BSiPN<sub>4</sub> (space group R3), neutral F interstitial (F<sub>i</sub>), 49-atom host supercell, chemical potentials taken from the elemental phases; GGA-PBEsol; E<sub>form</sub> -1.5 eV